When the loss of one F atom from adsorbed RhF₃ to the Al/Rh-terminated RhAl(110) surface, leaving RhF₂* and F* is calculated with rev-vdW-DF2, the Rh-F bond length in the transition state (breaking bond) is 2.15 angstrom, the transition-state imaginary-mode wavenumber with immobile slab atoms, sign dropped is 60 1/cm, the net adsorbate charge at the transition state from Bader analysis is -1.65 e and the ΔE_ZPE‡ for the forward reaction is -0.03 eV.
We ran rev-vdW-DF2 on Al(CH₃)₂* + RhF₆* → Al(CH₃)₂F* + RhF₅* on Rh(111) (remark: the saddle is only one stage's, and another may be higher; DFT didn't follow the whole path) and found that its Rh-F bond length in the transition state (breaking bond) is 2.07 angstrom, its d(Al–F) at the transition state for the incipient bond is 3.08 angstrom, its transition-state imaginary-mode wavenumber with immobile slab atoms, sign dropped is 75 1/cm, its net adsorbate charge at the transition state from Bader analysis is -0.67 e and its ΔE_ZPE‡ for the forward reaction is -0.04 eV.